crystal & space group & system & functional & remark & isotropic hyperfine constant a(²⁹Si) [MHz] & A_dip(²⁹Si) (A∥ = A_iso + 2A_dip) [MHz] \\
\hline
diamond cubic Si & Fd3̄m & point defect Mn_Si, charge 0, spin 3/2, about C3v symmetry, nucleus: Si with 4 Si at 2.35 to 2.37 Å, 3.84 Å from the atom with the most spin, mean of 6 alike & PBEsol on HSE06 geometries & may be spin-contaminated; the isotropic part lacks core polarization & -4.32 & 0.15 \\